Computed values

crystal  space group  system  theory  remark  formation energy at the VBM for charge state +1 [eV]  formation energy at the VBM for charge state 0 [eV]  formation energy at the VBM for charge state -1 [eV]
MoN2  P6_3/mmc, hexagonal  Si_N center, in equilibrium with the phases into which the crystal would decompose  r²SCAN with HSE06 band edges  -  7.28  7.15  7.18
Ba2AgSi3  Fddd, orthorhombic  B_Si center, site 16f at 0.12 0.47 0.12, in the growth that favours it most  r²SCAN with HSE06 band edges  further charges may be stable  1.75  1.55  1.78